DFT results

Task: estimate the DFT (r2SCAN) result for Mo3 N4 Ru1 in P3̄m1, trigonal.
Answer: volume per atom 10 Å³/atom